Computed values

Calculations on Ga replacing Sn (GaSn) (next to 1 Ge and 3 Si) in rhombohedral ordered Sn₀.₅Ge₀.₂₅Si₀.₂₅ [R3m] (1/14 substitution) with DFT (r2SCAN) (remark: doubtful: it includes the strain energy of another functional's geometry) yield a ΔE_sub of -0.06 eV.